Computed values

[r²SCAN] La2RuPN (space group P4/nmm): N-site Vzz = -2.93 ×10²¹ V/m², EFG asymmetry (N) = 0.00, unsigned quadrupole coupling constant (QCC) of N = 1.45 MHz, highest zero-field quadrupole resonance frequency of the N nuclei = 1.09 MHz
[r2SCAN+U] Na₃Co(AsO₄)(CO₃) (space group P2₁): As-site Vzz = -1.13 ×10²¹ V/m², EFG asymmetry (As) = 0.45, unsigned quadrupole coupling constant (QCC) of As = 8.48 MHz, highest zero-field quadrupole resonance frequency of the As nuclei = 4.38 MHz
[r²SCAN] YRuGa₂ (space group Pnma): Y-site Vzz = -6.56 ×10²¹ V/m², EFG asymmetry (Y) = 0.65, Ru-site Vzz = 5.04 ×10²¹ V/m², EFG asymmetry (Ru) = 0.40, unsigned quadrupole coupling constant (QCC) of Ru = 56.1 MHz, highest zero-field quadrupole resonance frequency of the Ru nuclei = 16.3 MHz
[r²SCAN] Sc₄InN₃ (space group P6₃/mmc): In-site Vzz = -28.6 ×10²¹ V/m², EFG asymmetry (In) = 0.00, unsigned quadrupole coupling constant (QCC) of In = 534 MHz, highest zero-field quadrupole resonance frequency of the In nuclei = 89.0 MHz